cubic gallium monophosphide, Ti replacing Ga, charge 0, spin 1/2, about D2 symmetry, nucleus: Ga with 4 P at 2.36 Å, 3.87 Å from the atom with the most spin, mean of 4 alike | HSE | net spin on the atom (in its Voronoi cell): 0.006 electrons | net s spin on the atom (in its PAW sphere): 0.003 electrons | net p spin on the atom (in its PAW sphere): 0.004 electrons
bare Co(0001), Si atom (bonded to H and 3 N) of intact adsorbed SiH(NMe2)3, coverage 1.19 per nm² | RPBE ΔSCF on r²SCAN+rVV10 geometries (remark: not checked against measurements; at best metastable, as a reacted form is lower) | core-level Si 2p3/2 binding-energy shift (relative to Si bonded to H and 3 N in gaseous SiH(NMe2)3, after adding the adsorbate-free surface's work function): -0.11 eV